Relaxed structures from a DFT study of Cd on Zn's site at the perfect screw dislocation in ZnTe (F-43m)

They can include metastable forms and reference structures, such as a clean host or a free molecule. Learned potentials proposed many of the starting structures, and made any amorphous part.

The defect in the dipole's cell (CdTe288Zn287, charge +2), relaxed in r2SCAN:
576
Lattice="22.9788 -21.1906 2.1604 22.2197 21.1906 -2.162 0 0 17.2967" pbc="T T T"
Zn 32.448 11.046 -1.028
Te 14.886 10.086 -0.875
Zn 29.933 7.569 -0.757
Te 29.933 10.21 -0.788
Zn 14.901 7.435 -0.747
Zn 17.386 10.967 -0.7
Te 17.38 13.614 -0.71
Zn 27.392 14.599 -0.674
Te 19.93 6.581 -0.555
Te 27.443 6.673 -0.563
Te 22.409 10.143 -0.603
Zn 24.902 11.051 -0.627
Te 24.895 13.7 -0.59
Zn 19.871 14.516 -0.589
Zn 22.419 7.495 -0.515
Te 19.848 17.165 -0.454
Zn 19.959 3.933 -0.353
Zn 27.462 4.034 -0.356
Zn 22.329 18.082 -0.405
Te 24.992 3.105 -0.275
Te 22.237 20.727 -0.123
Te 22.641 -0.459 0.086
Zn 17.652 0.378 0.073
Zn 25.107 0.471 0.096
Te 15.209 -0.551 0.158
Te 30.046 -0.417 0.194
Te 6.105 3.155 0.336
Zn 22.713 -3.104 0.359
Te 27.755 -3.936 0.471
Zn 38.762 3.866 0.464
Zn 15.227 -3.171 0.568
Zn 30.272 -3.085 0.598
Zn 8.553 4.1 0.645
Te 36.287 2.941 0.712
Te 8.592 6.722 0.771
Te 32.817 -7.493 0.874
Zn 12.743 -6.675 0.963
Te 12.74 -4.041 0.969
Zn 33.726 7.492 0.991
Te 11.111 10.143 1.031
Zn 35.34 -6.684 1.137
Te 35.351 -4.055 1.099
Zn 11.121 7.492 1.137
Te 33.716 10.142 1.09
Te 10.223 -7.494 1.244
Zn 13.624 10.979 1.257
Te 13.688 2.946 1.42
Te 31.208 6.696 1.378
Zn 28.667 11.092 1.393
Zn 16.118 14.487 1.441
Zn 37.835 -3.182 1.517
Zn 7.66 -3.084 1.536
Te 16.161 6.534 1.453
Te 18.648 10.093 1.479
Te 26.17 10.19 1.526
Te 28.667 13.739 1.459
Te 5.147 -3.938 1.65
Zn 31.201 4.064 1.557
Zn 18.654 7.441 1.582
Zn 26.176 7.544 1.597
Zn 21.141 11.001 1.554
Te 21.135 13.651 1.571
Zn 23.626 14.56 1.586
Zn 16.171 3.871 1.652
Te 23.688 6.631 1.658
Te 23.598 17.21 1.733
Te 21.244 3.062 1.845
Te 28.734 3.148 1.819
Te 37.867 -0.558 1.869
Zn 23.72 3.987 1.858
Te 7.419 -0.415 1.96
Zn 40.297 0.389 2.014
Zn 2.474 0.473 2.057
Zn 13.814 0.318 2.218
Zn 21.371 0.426 2.21
Te 18.915 -0.505 2.257
Te 26.383 -0.417 2.292
Zn 28.849 0.54 2.332
Te 21.621 -18.129 2.434
Zn 24.091 -17.199 2.433
Zn 9.678 0.694 2.445
Te 23.983 -3.974 2.542
Zn 4.839 4.043 2.512
Te 24.063 -14.556 2.627
Zn 18.968 -3.15 2.551
Zn 26.47 -3.065 2.593
Te 40.091 3.005 2.557
Zn 19.034 -13.748 2.698
Zn 26.547 -13.64 2.696
Zn 21.521 -10.185 2.726
Te 21.518 -7.534 2.703
Zn 24.006 -6.625 2.693
Te 16.493 -4.06 2.72
Te 16.545 -14.66 2.827
Te 19.031 -11.095 2.799
Te 26.547 -10.994 2.759
Te 29.047 -7.448 2.822
Zn 16.502 -6.703 2.831
Te 31.579 -3.913 2.827
Te 9.865 3.253 2.838
Zn 29.041 -10.095 2.894
Te 34.261 -0.502 2.875
Zn 14.011 -10.213 3.022
Zn 31.556 -6.569 2.99
Zn 34.987 3.949 3.02
Te 14.005 -7.569 3.09
Te 35.003 6.594 3.096
Zn 11.496 -3.098 3.161
Zn 34.13 -3.072 3.217
Te 36.596 -7.566 3.341
Zn 32.448 11.049 3.294
Te 11.64 -0.504 3.431
Te 12.39 6.578 3.354
Zn 8.96 -6.582 3.451
Zn 12.433 3.925 3.47
Zn 29.928 7.58 3.55
Te 14.886 10.086 3.45
Te 29.931 10.218 3.53
Te 8.969 -3.923 3.625
Zn 14.901 7.434 3.577
Zn 17.386 10.965 3.624
Te 17.382 13.612 3.613
Zn 27.393 14.598 3.649
Te 39.084 -4.061 3.703
Te 32.501 3.165 3.673
Te 22.41 10.142 3.721
Zn 24.903 11.051 3.696
Te 24.896 13.7 3.734
Zn 19.873 14.515 3.735
Te 19.93 6.58 3.769
Te 27.441 6.674 3.757
Zn 22.419 7.494 3.807
Zn 41.563 -3.155 3.879
Zn 3.866 -3.072 3.852
Te 17.483 3.006 3.877
Te 19.85 17.163 3.869
Zn 22.331 18.08 3.918
Te 24.987 3.107 4.044
Zn 19.959 3.932 3.97
Zn 27.458 4.034 3.961
Zn 36.46 0.261 4.067
Te 41.505 -0.511 4.174
Te 3.728 -0.426 4.18
Zn 43.963 0.424 4.232
Zn 6.165 0.541 4.179
Te 22.239 20.724 4.201
Te 22.626 -0.461 4.4
Zn 17.653 0.378 4.395
Zn 25.085 0.472 4.393
Te 15.21 -0.551 4.482
Te 25.354 -18.082 4.572
Zn 20.342 -17.253 4.632
Te 30.06 -0.428 4.569
Te 20.233 -4.021 4.723
Zn 22.712 -3.106 4.681
Te 6.105 3.155 4.66
Te 20.311 -14.608 4.836
Zn 22.796 -13.693 4.802
Te 27.733 -3.954 4.792
Zn 38.775 3.87 4.781
Te 27.811 -14.509 4.86
Te 22.786 -11.046 4.884
Zn 25.276 -10.14 4.912
Te 25.269 -7.492 4.869
Zn 20.254 -6.67 4.864
Zn 15.227 -3.171 4.892
Zn 30.228 -3.073 4.903
Cd 32.71 0.474 4.887
Zn 15.293 -13.751 5.026
Zn 17.771 -10.221 4.978
Te 17.766 -7.573 4.981
Zn 27.763 -6.601 4.956
Te 36.306 2.915 5.001
Zn 8.553 4.1 4.969
Zn 30.296 -13.608 5.068
Te 30.304 -10.969 5.081
Te 8.592 6.723 5.095
Te 15.275 -11.102 5.153
Te 32.815 -7.492 5.197
Zn 32.821 -10.143 5.311
Zn 12.744 -6.673 5.286
Te 12.741 -4.04 5.292
Zn 33.724 7.503 5.306
Te 35.333 -4.028 5.431
Te 11.111 10.143 5.355
Te 33.715 10.15 5.415
Zn 35.331 -6.669 5.468
Zn 11.121 7.492 5.461
Te 10.223 -7.492 5.567
Zn 13.623 10.982 5.579
Te 13.688 2.946 5.745
Te 31.196 6.729 5.692
Zn 28.667 11.093 5.716
Zn 31.185 4.107 5.783
Te 16.161 6.534 5.778
Te 18.649 10.092 5.803
Te 26.17 10.191 5.85
Te 28.667 13.74 5.783
Zn 16.119 14.483 5.763
Zn 37.823 -3.183 5.864
Zn 7.661 -3.084 5.861
Zn 18.654 7.44 5.906
Zn 26.175 7.546 5.917
Zn 21.143 11 5.878
Te 21.136 13.65 5.895
Zn 23.628 14.559 5.91
Te 5.148 -3.939 5.973
Zn 16.172 3.87 5.976
Te 23.688 6.631 5.982
Te 28.73 3.143 6.131
Te 23.6 17.209 6.057
Te 37.78 -0.548 6.217
Te 21.242 3.061 6.169
Zn 23.716 3.987 6.179
Te 7.42 -0.414 6.284
Zn 40.239 0.379 6.357
Zn 2.476 0.473 6.38
Zn 13.814 0.318 6.542
Zn 21.37 0.426 6.532
Te 18.914 -0.505 6.581
Te 26.306 -0.43 6.609
Zn 28.741 0.516 6.606
Te 21.618 -18.131 6.76
Zn 24.09 -17.202 6.759
Zn 9.679 0.695 6.769
Zn 4.839 4.042 6.837
Te 23.975 -3.981 6.869
Zn 18.967 -3.15 6.875
Zn 26.461 -3.074 6.915
Te 40.084 3.002 6.883
Te 24.062 -14.558 6.952
Zn 19.036 -13.749 7.023
Zn 26.546 -13.643 7.021
Te 21.514 -7.537 7.028
Zn 24.003 -6.63 7.018
Te 16.492 -4.06 7.044
Te 16.546 -14.659 7.15
Te 19.03 -11.097 7.123
Te 26.544 -10.997 7.083
Zn 21.52 -10.188 7.051
Te 29.038 -7.454 7.148
Te 31.534 -3.934 7.138
Zn 29.038 -10.101 7.22
Zn 16.502 -6.702 7.155
Te 9.866 3.254 7.162
Zn 14.011 -10.21 7.346
Zn 31.55 -6.594 7.317
Zn 35.06 3.933 7.26
Te 14.005 -7.566 7.415
Te 34.13 -0.464 7.35
Te 34.993 6.58 7.409
Zn 11.496 -3.098 7.486
Zn 34.047 -3.121 7.534
Zn 32.447 11.051 7.62
Te 36.596 -7.563 7.662
Te 12.391 6.579 7.678
Zn 8.961 -6.581 7.776
Te 11.641 -0.504 7.755
Zn 12.434 3.925 7.794
Te 14.886 10.087 7.772
Te 8.97 -3.923 7.949
Zn 14.902 7.435 7.901
Zn 29.921 7.587 7.874
Te 29.929 10.224 7.857
Zn 17.387 10.965 7.948
Te 17.382 13.613 7.937
Te 39.089 -4.065 8.026
Te 32.473 3.287 7.968
Te 22.411 10.142 8.045
Zn 24.904 11.05 8.02
Zn 27.393 14.598 7.974
Te 19.931 6.58 8.093
Te 27.437 6.676 8.08
Zn 22.42 7.494 8.132
Te 24.897 13.699 8.058
Zn 19.873 14.515 8.058
Zn 41.568 -3.154 8.201
Zn 3.867 -3.073 8.176
Te 17.484 3.005 8.201
Te 19.851 17.163 8.192
Zn 22.332 18.081 8.242
Zn 19.96 3.932 8.295
Zn 27.453 4.037 8.265
Zn 36.481 0.389 8.436
Zn 32.211 0.761 8.442
Te 24.983 3.109 8.367
Te 41.502 -0.511 8.49
Te 3.73 -0.426 8.504
Zn 43.961 0.424 8.55
Zn 6.166 0.54 8.502
Te 22.238 20.725 8.521
Te 22.614 -0.463 8.731
Zn 17.654 0.377 8.72
Zn 25.066 0.477 8.733
Te 15.21 -0.551 8.806
Te 25.354 -18.083 8.897
Te 29.99 -0.421 8.853
Zn 20.341 -17.258 8.958
Te 20.23 -4.023 9.049
Zn 22.708 -3.107 9.008
Te 6.105 3.155 8.985
Zn 22.795 -13.694 9.127
Te 27.744 -3.938 9.119
Zn 38.782 3.874 9.105
Te 20.309 -14.611 9.161
Te 27.811 -14.51 9.185
Te 22.787 -11.046 9.209
Zn 25.278 -10.137 9.238
Te 25.272 -7.488 9.194
Zn 20.251 -6.672 9.189
Zn 15.227 -3.171 9.217
Zn 15.286 -13.756 9.347
Zn 17.769 -10.224 9.302
Te 17.764 -7.576 9.306
Zn 27.766 -6.591 9.283
Zn 30.258 -3.089 9.251
Te 36.291 2.955 9.325
Zn 8.553 4.1 9.293
Zn 30.296 -13.608 9.393
Te 30.305 -10.97 9.405
Te 8.592 6.722 9.419
Te 15.271 -11.106 9.476
Te 32.816 -7.493 9.523
Zn 32.822 -10.144 9.636
Zn 12.744 -6.673 9.611
Te 12.741 -4.04 9.617
Zn 33.726 7.493 9.632
Te 35.319 -4.012 9.744
Te 11.111 10.143 9.679
Te 33.716 10.142 9.738
Zn 35.331 -6.654 9.782
Zn 11.122 7.493 9.785
Te 10.223 -7.49 9.893
Zn 13.623 10.987 9.899
Te 31.193 6.733 10.018
Zn 28.665 11.094 10.044
Te 13.69 2.946 10.069
Te 16.162 6.534 10.101
Te 18.65 10.092 10.126
Te 28.667 13.741 10.11
Zn 16.116 14.491 10.084
Zn 37.819 -3.165 10.168
Zn 7.662 -3.084 10.185
Zn 31.147 4.118 10.166
Zn 18.655 7.44 10.231
Zn 26.174 7.545 10.244
Te 26.17 10.191 10.175
Zn 21.143 10.999 10.202
Te 21.137 13.65 10.219
Zn 23.628 14.558 10.234
Te 5.149 -3.939 10.297
Zn 16.173 3.87 10.301
Te 23.688 6.632 10.308
Te 23.601 17.208 10.38
Te 37.792 -0.544 10.543
Te 21.243 3.062 10.495
Te 28.706 3.153 10.456
Zn 23.717 3.989 10.506
Te 7.423 -0.414 10.607
Zn 40.244 0.376 10.676
Zn 2.475 0.473 10.702
Te 18.91 -0.506 10.909
Te 26.321 -0.425 10.931
Zn 13.816 0.318 10.868
Zn 21.364 0.427 10.865
Zn 28.754 0.542 10.962
Te 21.616 -18.132 11.086
Zn 24.088 -17.202 11.083
Zn 9.682 0.694 11.092
Te 23.977 -3.978 11.193
Zn 18.966 -3.151 11.201
Zn 26.463 -3.072 11.244
Te 40.079 3 11.208
Zn 4.838 4.042 11.16
Te 24.062 -14.558 11.277
Zn 19.035 -13.748 11.347
Zn 26.545 -13.642 11.345
Zn 24.004 -6.628 11.343
Te 19.03 -11.097 11.447
Te 26.545 -10.996 11.407
Zn 21.521 -10.187 11.375
Te 21.515 -7.536 11.353
Te 16.491 -4.061 11.369
Te 16.543 -14.657 11.472
Zn 29.039 -10.097 11.543
Te 29.043 -7.449 11.471
Zn 16.501 -6.704 11.48
Te 31.566 -3.925 11.471
Te 9.867 3.254 11.486
Zn 31.554 -6.584 11.642
Te 34.223 -0.486 11.599
Zn 35.026 3.931 11.634
Zn 14.01 -10.213 11.67
Te 14.004 -7.569 11.739
Te 34.994 6.578 11.738
Zn 11.497 -3.098 11.81
Zn 34.091 -3.08 11.896
Zn 32.449 11.047 11.945
Te 36.594 -7.557 11.978
Te 12.391 6.579 12.002
Zn 8.96 -6.581 12.102
Te 11.642 -0.504 12.08
Zn 12.434 3.925 12.118
Te 14.886 10.087 12.092
Zn 14.902 7.436 12.223
Zn 29.922 7.586 12.209
Te 29.93 10.222 12.183
Te 39.083 -4.057 12.339
Te 8.969 -3.922 12.275
Te 32.466 3.253 12.287
Zn 17.386 10.966 12.27
Zn 24.904 11.05 12.346
Te 17.382 13.614 12.256
Zn 27.392 14.598 12.301
Te 19.932 6.581 12.419
Te 27.437 6.678 12.408
Te 22.41 10.142 12.37
Te 24.895 13.699 12.383
Zn 19.873 14.516 12.381
Zn 41.564 -3.153 12.522
Zn 3.869 -3.073 12.499
Te 17.485 3.006 12.527
Zn 22.42 7.494 12.459
Te 19.853 17.163 12.512
Zn 19.961 3.933 12.622
Zn 27.448 4.041 12.608
Zn 22.333 18.081 12.564
Zn 32.284 0.691 12.662
Te 24.982 3.108 12.695
Te 41.507 -0.51 12.811
Te 3.732 -0.427 12.825
Zn 36.413 0.324 12.815
Zn 6.168 0.54 12.825
Te 22.247 20.726 12.84
Zn 43.964 0.425 12.872
Zn 17.654 0.378 13.049
Te 15.211 -0.551 13.133
Te 22.622 -0.461 13.056
Zn 25.077 0.475 13.06
Te 25.353 -18.083 13.221
Te 30.028 -0.415 13.164
Zn 20.335 -17.258 13.283
Zn 22.711 -3.107 13.333
Te 6.106 3.155 13.308
Te 20.232 -4.022 13.373
Te 27.748 -3.937 13.443
Zn 38.772 3.869 13.434
Te 20.308 -14.611 13.485
Te 27.81 -14.51 13.509
Zn 22.794 -13.694 13.451
Te 22.787 -11.045 13.533
Te 25.274 -7.486 13.518
Zn 20.252 -6.671 13.513
Zn 15.227 -3.171 13.541
Zn 17.769 -10.224 13.626
Zn 25.278 -10.136 13.562
Te 17.765 -7.576 13.63
Zn 27.769 -6.59 13.607
Zn 30.26 -3.084 13.566
Zn 8.553 4.1 13.617
Zn 15.288 -13.757 13.675
Zn 30.295 -13.608 13.717
Te 30.304 -10.97 13.729
Te 36.291 2.938 13.665
Te 8.592 6.722 13.743
Te 15.271 -11.108 13.8
Te 32.818 -7.494 13.846
Zn 12.744 -6.674 13.935
Te 12.741 -4.041 13.941
Zn 32.821 -10.144 13.96
Zn 33.728 7.491 13.964
Te 11.111 10.142 14.004
Zn 35.336 -6.667 14.111
Te 35.336 -4.033 14.083
Zn 11.121 7.492 14.109
Te 33.716 10.14 14.063
Te 10.223 -7.494 14.217
Zn 13.626 10.976 14.224
Te 31.199 6.717 14.343
Te 13.689 2.947 14.393
Te 16.16 6.536 14.425
Zn 28.668 11.09 14.372
Te 28.667 13.738 14.435
Zn 16.121 14.483 14.408
Zn 37.827 -3.17 14.496
Zn 7.66 -3.084 14.51
Zn 31.165 4.097 14.495
Te 18.647 10.094 14.451
Te 26.171 10.19 14.501
Zn 21.141 11.002 14.526
Te 21.134 13.652 14.543
Te 5.147 -3.939 14.623
Zn 16.172 3.872 14.625
Te 23.69 6.631 14.634
Zn 18.653 7.442 14.555
Zn 26.176 7.545 14.574
Zn 23.626 14.56 14.559
Te 23.597 17.21 14.706
Te 21.246 3.062 14.821
Te 28.716 3.149 14.783
Zn 23.721 3.987 14.836
Te 37.808 -0.551 14.879
Te 7.419 -0.414 14.933
Zn 40.253 0.38 14.997
Zn 2.482 0.474 15.023
Te 18.918 -0.504 15.234
Zn 13.813 0.318 15.191
Zn 21.376 0.427 15.193
Te 26.342 -0.424 15.254
Zn 28.783 0.537 15.281
Te 21.615 -18.131 15.409
Zn 24.087 -17.201 15.407
Zn 9.678 0.694 15.418
Te 23.983 -3.976 15.517
Zn 18.968 -3.15 15.525
Te 40.079 3.001 15.535
Zn 4.84 4.043 15.483
Te 24.061 -14.557 15.6
Zn 26.471 -3.07 15.57
Zn 19.034 -13.749 15.671
Zn 26.545 -13.641 15.669
Te 26.545 -10.995 15.731
Zn 21.521 -10.186 15.7
Te 21.517 -7.535 15.676
Zn 24.006 -6.626 15.666
Te 16.493 -4.061 15.693
Te 16.543 -14.659 15.799
Te 19.03 -11.096 15.771
Te 29.045 -7.448 15.796
Zn 16.502 -6.703 15.804
Te 31.57 -3.922 15.792
Te 9.865 3.253 15.81
Zn 29.04 -10.096 15.867
Te 34.237 -0.493 15.932
Zn 14.011 -10.214 15.995
Zn 31.557 -6.58 15.964
Zn 35.041 3.922 15.959
Te 14.005 -7.57 16.063
Zn 11.496 -3.098 16.134
Te 34.997 6.574 16.067
Zn 34.099 -3.084 16.218
Te 36.601 -7.572 16.304
Te 12.39 6.578 16.326
Zn 8.96 -6.583 16.425
Te 11.64 -0.504 16.404
Zn 12.433 3.925 16.443
Te 8.969 -3.924 16.599
Te 32.481 3.248 16.621
Te 39.097 -4.067 16.663
Zn 41.572 -3.153 16.846
Zn 3.865 -3.072 16.825
Te 17.483 3.006 16.85
Zn 32.311 0.686 17.018
Te 41.531 -0.509 17.124
Zn 36.421 0.336 17.139
Te 3.727 -0.426 17.153
Zn 43.981 0.428 17.191
Zn 6.164 0.54 17.151
Te 25.355 -18.082 17.544
Zn 20.334 -17.257 17.608
Te 20.235 -4.02 17.696
Te 20.309 -14.61 17.809
Te 27.811 -14.509 17.832
Zn 22.795 -13.693 17.775
Te 25.276 -7.485 17.842
Zn 20.253 -6.67 17.837
Te 22.788 -11.044 17.856
Zn 25.279 -10.135 17.886
Zn 27.77 -6.587 17.931
Zn 15.286 -13.757 18.002
Zn 30.296 -13.608 18.04
Zn 17.769 -10.223 17.951
Te 17.766 -7.574 17.954
Te 15.272 -11.107 18.125
Te 30.304 -10.97 18.052
Zn 32.82 -10.143 18.284
